[PET-OMat, harmonic, on a structure that the potential relaxed and DFT didn't] Ni3MoO6 (space group P21/c, no. 14): lowest zone-center optical phonon frequency (MLIP, imaginary shown as negative) = 73 cm-1, MLIP highest zone-center phonon frequency without the non-analytical correction = 843 cm-1, minimum phonon frequency over cell-doubling q-points with a machine-learned interatomic potential (negative values denote imaginary frequencies) = 46 cm-1, largest imaginary phonon frequency from a machine-learning potential (given as negative, 0 if none) = 0 cm-1, maximum phonon frequency (machine-learning potential) = 843 cm-1, average phonon frequency from a machine-learning interatomic potential = 348 cm-1
[PET-OMat, harmonic, on a structure that the potential relaxed and DFT didn't] CoHf2O5 (space group Cmc21, no. 36): lowest zone-center optical phonon frequency (MLIP, imaginary shown as negative) = 24 cm-1, MLIP highest zone-center phonon frequency without the non-analytical correction = 769 cm-1, minimum phonon frequency over cell-doubling q-points with a machine-learned interatomic potential (negative values denote imaginary frequencies) = 11 cm-1, largest imaginary phonon frequency from a machine-learning potential (given as negative, 0 if none) = 0 cm-1, maximum phonon frequency (machine-learning potential) = 769 cm-1, average phonon frequency from a machine-learning interatomic potential = 342 cm-1
[PET-MAD, harmonic, on a structure that the potential relaxed and DFT didn't] SnGe2O5 (space group P-3): lowest zone-center optical phonon frequency (MLIP, imaginary shown as negative) = 8 cm-1, MLIP highest zone-center phonon frequency without the non-analytical correction = 752 cm-1, minimum phonon frequency over cell-doubling q-points with a machine-learned interatomic potential (negative values denote imaginary frequencies) = -4 cm-1, maximum phonon frequency (machine-learning potential) = 774 cm-1
[PET-MAD, harmonic, on a structure that the potential relaxed and DFT didn't] Nb5Si2 (space group P21/m, no. 11): lowest zone-center optical phonon frequency (MLIP, imaginary shown as negative) = 38 cm-1, MLIP highest zone-center phonon frequency without the non-analytical correction = 437 cm-1, minimum phonon frequency over cell-doubling q-points with a machine-learned interatomic potential (negative values denote imaginary frequencies) = 19 cm-1, largest imaginary phonon frequency from a machine-learning potential (given as negative, 0 if none) = 0 cm-1, maximum phonon frequency (machine-learning potential) = 437 cm-1, average phonon frequency from a machine-learning interatomic potential = 226 cm-1